Simulation summary

InBr3 (R-3) / r2SCAN+rVV10 with HSE06 band edges (remark: only lower bounds) / p-type doping limit above the VBM: 0.43 eV / n-type doping limit (E_CBM − EF): -0.20 eV
Sc2Se2S (C2/m), interstitial Se / r2SCAN with HSE06 band edges / trap level Et − Ev (+2/+1): 0.08 eV / trap depth Ec − Et (+2/+1): 1.45 eV / trap level Et − Ev (+1/0): 0.12 eV / trap depth Ec − Et (+1/0): 1.41 eV
4H-SiC (P6_3mc, No. 186), (C_Si + V_Si) complex / HSE06 hybrid DFT (remark: C_Si–v_Si(+1) can rearrange into a lower defect; C_Si–v_Si can rearrange into a lower defect; v_Si can rearrange into a lower defect) / E_bind (isolated defects minus complex) for Fermi energy at the valence band edge: 0.81 eV
AlTaO4 (Pbcn), interstitial Ta / r2SCAN with HSE06 band edges (remark: further charges may be stable) / trap level Et − Ev (+5/+3): 3.77 eV / trap depth Ec − Et (+5/+3): 1.19 eV / trap level Et − Ev (+3/+1): 3.84 eV / trap depth Ec − Et (+3/+1): 1.12 eV / trap level Et − Ev (+1/0): 4.00 eV / trap depth Ec − Et (+1/0): 0.96 eV